Computed values

## Si on Al's site near the interface of amorphous Al2O3 on amorphous SiO2, 4.9 Å into the amorphous Al2O3 from interface 2, at a site bonded to 5 O
HISS results
remark: one site in one model; a metastable level in HSE06; the glass itself may hold the carrier; includes a wider rearrangement of the stack; the same calculation in HSE06 missed its lab check
(+2/+1) charge transition level above the a-Al<sub>2</sub>O<sub>3</sub> VBM: 0.48 eV
(+1/0) charge transition level above the a-Al<sub>2</sub>O<sub>3</sub> VBM: 5.96 eV